First-principles data

LAK run on CsLiO2 (C2/c) finished: mean electron effective mass = 1.73 m_e
HLE17 run on TaYbO4 (I4_1/amd, No. 141) finished: mean electron effective mass = 1.14 m_e
r2SCAN meta-GGA run on Al4GaBP6 (Cm, No. 8), +1% uniaxial deformation along [010] finished: mean electron effective mass = 0.37 m_e
DFT (PBEsol) run on Sr2NaKCl6 (R3, No. 146) finished: mean electron effective mass = 0.43 m_e
HLE17 run on C4Br4S3 (P-1) (remark: doubtful) finished: mean electron effective mass = 2.20 m_e
vdW-DF-C09 run on Hg2Mg3STe4 (R3m, No. 160) finished: mean electron effective mass = 0.07 m_e
r²SCAN+D3(BJ) run on CCl3F3Si (C2/m) finished: mean electron effective mass = 2.11 m_e
rev-vdW-DF2 run on 1T-PtS2 (remark: doubtful: the gap is so narrow that the bands may be inverted) finished: mean electron effective mass = 0.26 m_e
HSE06+D3(BJ) run on C5H5BO4 (P2_1/c, No. 14), biaxial ε∥ = +1.2%, (001) plane finished: mean electron effective mass = 6.18 m_e
DFT (PBEsol) run on TaZrScO6 (P4_2nm, No. 102), [001], [110] shear strain component = +0.75% (remark: doubtful) finished: mean electron effective mass = 1.39 m_e
rVV10 run on C7H7ClO4 (P-1), at 1 GPa (remark: doubtful) finished: mean electron effective mass = 6.42 m_e
r2SCAN meta-GGA run on Ag2VPO6 (C2/m), -1% biaxial strain in the (100) plane (remark: doubtful) finished: mean electron effective mass = 3.86 m_e
AK13 run on CdGa4As4Se (R3m) finished: mean electron effective mass = 0.09 m_e
r2SCAN meta-GGA run on Rb3SbF6 (R3, No. 146), biaxial ε∥ = +1%, (0001) plane (remark: doubtful) finished: mean electron effective mass = 1.22 m_e
GLLB-SC run on Ga3AlN4 (P3m1), +0.8% uniaxial strain along [0001] finished: mean electron effective mass = 0.22 m_e
rSCAN run on NaHS (Cmme) finished: mean electron effective mass = 0.53 m_e
rVV10 run on CSe2 (Pa-3), at 6 GPa finished: mean electron effective mass = 1.32 m_e
DFT-LDA run on InSbSSe2 (P3m1, No. 156), -1% uniaxial deformation along [11-20] finished: mean electron effective mass = 0.17 m_e
HSE06 hybrid DFT run on Li2GeBr4 (I4/mmm, No. 139) finished: mean electron effective mass = 0.18 m_e
rVV10 run on C6H10S2 (P2_1/c, No. 14), biaxial ε∥ = +1.5%, (001) plane (remark: doubtful) finished: mean electron effective mass = 0.84 m_e
mBJ run on CsIO3 (R3m) finished: mean electron effective mass = 0.65 m_e
r2SCAN meta-GGA run on AlIn4P4Sb (Imm2, No. 44) finished: mean electron effective mass = 0.09 m_e
DFT (PBEsol) run on AuK5O2Se (P4/mmm, No. 123) finished: mean electron effective mass = 0.94 m_e
HSE06 hybrid DFT run on ordered Sr0.5Ca0.5F2 (P4/mmm, No. 123), biaxial ε∥ = -3%, (001) plane finished: mean electron effective mass = 0.59 m_e
r²SCAN+D4 run on C15H7Cl2N4O2 (P2_1/c, No. 14), under 1 GPa pressure finished: mean electron effective mass = 0.85 m_e
HSE06 hybrid DFT run on hexagonal Al4SiC4, under 3 GPa pressure finished: mean electron effective mass = 0.33 m_e
vdW-DF3-opt1 run on H8P2ClF (F-43m, No. 216) finished: mean electron effective mass = 0.76 m_e
r²SCAN+D3(BJ)+SOC run on C5H7Br2N5 (Pnma), on the lattice of C5H7Cl2N5 finished: mean electron effective mass = 2.29 m_e
DFT (PBEsol) run on Ga2SrO4 (Pnma, No. 62) finished: mean electron effective mass = 0.27 m_e
DFT (PBEsol) run on La2LiO3H (Immm, No. 71) finished: mean electron effective mass = 0.62 m_e
MN12-L run on rock salt AlN, +0.75% uniaxial deformation along [001] finished: mean electron effective mass = 0.36 m_e
HSE06 hybrid DFT run on GaCuSi2O6 (R3, No. 146) finished: mean electron effective mass = 0.37 m_e